- orthorhombic barium phosphide BaP₁₀ (space group Cmc2₁, No. 36): evGW0 calculated band gap 2.1 eV
- monoclinic copper magnesium zinc telluride Cu₂Mg₉Zn₁₄Te₂₄ (space group Pm, No. 6): DD-r2SCANH with spin-orbit coupling calculated band gap 2.1 eV